DFT results

1. SnAs (tin monoarsenide) (R3m), two-dimensional structure, 2L: PBEsol+D3 ionization potential 4.86 eV
2. CaYS₂ (C2/m): r2SCAN bulk modulus 79 GPa
3. MgSc₂B₆, (101̄0)-cut slab, thickness ≈ 14 Å, indexed as {11-20} in the underlying hexagonal cell: PBEsol work function 3.81 eV
4. MgYAu₂ (Fm3̄m), indium incorporated on the gold sublattice, on 1 of 16 sublattice sites: rVV10 (remark: doubtful: it includes the strain energy of another functional's geometry) substitution energy 0.91 eV
5. Sr6Au9Ag3Al10Cd2 (P1), middle pair: PET-MAD-S 1.6 (machine-learned potential) (remark: doubtful) interaction energy of the pair (negative for attraction) 0.056 eV
6. ordered GaP₀.₆As₀.₄ (Cm): HSE06 volume 21.4 Å³ per atom
7. zircon-type yttrium chromate(V), (110)-oriented surface, 5.0 Å slab: BLYP electron affinity 4.62 eV
8. HfTiIr₄Ga₂ (Cmmm): r2SCAN calculated band gap 0.00 eV
9. Sn6Ge2TeSe7 (I4/mmm): PET-OMAD-S (machine-learned potential) (remark: doubtful: the cell and its end members may not have kept one structure) energy of mixing from Sn3GeTe4 and Sn3GeSe4 in the P4/mmm structure -0.875 meV/atom
10. PH4I (P4/nmm): DD-r2SCANH calculated widest gap near the Fermi level 5.789 eV, calculated gap between filled and empty levels 5.789 eV
11. NbTe₄ (niobium tetratelluride) (C2/c): PBEsol calculated gap between filled and empty levels 0.000 eV
12. Hf₂Zr₂NbS₁₀ (P3m1): r2SCAN+D3(BJ) lattice constant a 3.598 Å, lattice constant c 29.29 Å
13. La2IrPd (P21/m): PET-MAD-S 1.6 (machine-learned potential) (remark: without LO-TO splitting) highest zone-center phonon frequency 141 cm⁻¹
14. MgYAgAu (I4/mmm): PBEsol bulk modulus 80 GPa
15. ordered Zr₀.₅Ti₀.₅Se₂ (P2/m), tungsten incorporated on the titanium sublattice, on 1 of 4 sublattice sites: optB86b-vdW (remark: doubtful: it includes the strain energy of another functional's geometry) substitution energy 2.99 eV
16. rhombohedral BFO (R3c): revTPSS largest spin moment on one atom 3.764 μB [experiment: ordered moment 3.75 μB (R3c, for Fe)]
17. CrGaSe₃ (Cc), nickel incorporated on the chromium sublattice, on 1 of 6 sublattice sites: PET-OMat-S (machine-learned potential) (remark: doubtful: it includes the strain energy of another functional's geometry) substitution energy 1.31 eV
18. Ru3Co2Cu (Amm2): PBEsol net magnetic moment 0.46 μB per atom
19. (0001) Cu₃In surface (P6₃/mmc), 10.7 Å slab: r2SCAN+D3(BJ) work function 4.67 eV
20. SnSi₅ (Cmc2₁), neutral interstitial lithium atom, 36-atom supercell, Sn-rich conditions: WC (remark: doubtful: it includes the strain energy of another functional's geometry) formation energy -0.35 eV
21. Ti₄GaC₂S (P6̄m2), neutral missing sulfur atom, supercell size: 32 atoms, reference: pure elements: PBEsol formation energy 3.71 eV
22. Zr₂Cu₂Zn (P4/mbm), indium incorporated on the zinc sublattice, on 1 of 6 sublattice sites: PET-OMat-S (machine-learned potential) substitution energy -0.46 eV
23. (100) ordered PbS₀.₇₅Se₀.₂₅ surface (Pmmn), 8.4 Å slab: PBEsol ionization potential 4.59 eV
24. (110) ZrNb₄Mn₅ surface (P4/mmm), 8.6 Å slab: MACE-MPA-0 (machine-learned potential) surface energy 1.91 J/m²